{"formula": "triclinic Li6Mg6In6Te17Se", "sg": "P1, no. 1", "xc": "r2SCAN", "formation energy [eV/atom]": -0.88}
{"formula": "orthorhombic Ni4AuGa3", "sg": "Cmmm, no. 65", "xc": "r2SCAN", "formation energy [eV/atom]": -0.28}
{"formula": "hexagonal Hf3Ti2C", "sg": "P63/mmc, no. 194", "xc": "PBEsol", "total magnetic moment per atom [μB/atom]": 0.00}
{"formula": "monoclinic NiIrGe2", "sg": "P21, no. 4", "xc": "r²SCAN+rVV10", "V/N [Å³/atom]": 13.6}
{"formula": "orthorhombic Ba6La3Cu6Ta3O25", "sg": "Pmm2, no. 25", "case": "neutral vacancy on the oxygen sublattice (V_O), O-rich conditions", "xc": "r2SCAN", "formation energy [eV]": 1.33}
{"formula": "Fe6Ga", "sg": "R-3m", "xc": "r2SCAN", "modulus of rigidity [GPa]": 71, "E-modulus [GPa]": 186}
{"formula": "TiNiSi-type LaPdSn", "xc": "r2SCAN", "compression modulus [GPa]": 81}
{"formula": "orthorhombic Mo2AlB2", "sg": "Pmmn, no. 59", "case": "(001) surface plane", "xc": "r2SCAN", "surface energy per unit area [J/m^2]": 1.88}
{"formula": "antifluorite K2Se", "sg": "Fm-3m", "xc": "HSE06", "computed Eg (direct) [eV]": 3.09, "density [g cm⁻³]": 2.28, "energy above the convex hull of competing phases [meV atom⁻¹]": -193, "experimental value": "density = 2.29 g/cm³"}
{"formula": "tetragonal Ba5Hg3O", "sg": "P4/mmm, no. 123", "case": "(110) surface plane", "xc": "r²SCAN+rVV10", "surface energy per unit area [J/m^2]": 0.52}
{"formula": "MnCo4Ge6", "sg": "I-42m", "case": "(110) surface", "xc": "r2SCAN", "surface energy per unit area [J/m^2]": 1.32}
{"formula": "hexagonal BaTcO3", "xc": "r2SCAN", "formation energy [eV/atom]": -2.43}
{"formula": "lead-tin yellow type I (Pb2SnO4)", "sg": "P42/mbc, no. 135", "xc": "r2SCAN", "formation energy [eV/atom]": -1.54}
{"formula": "orthorhombic KPbCl3", "sg": "Pnma, no. 62", "xc": "HSE06", "computed band-gap energy [eV]": 3.63}
{"formula": "rhombohedral AuInO2", "sg": "R-3m, no. 166", "xc": "r2SCAN", "V/N [Å³/atom]": 14.8}
{"formula": "monoclinic V2OF8", "sg": "Cc, no. 9", "xc": "r²SCAN+U+rVV10", "energy above the convex hull of competing phases [meV atom⁻¹]": 7}